[SG4] PtGeSb in P21/c, monoclinic (remark: doubtful: it includes the strain energy of another functional's geometry): ΔE_f = -0.48 eV per atom
[DFT (PBEsol)] ZrNiCuSi2 in I-4m2, tetragonal: ΔE_f = -0.75 eV per atom
[DFT (PBEsol)] GdRhSi in Pnma, orthorhombic: ΔE_f = -1.06 eV per atom
[HSE06 hybrid DFT] La4FeCuCo2Ge8 in Cm: ΔE_f = -0.55 eV per atom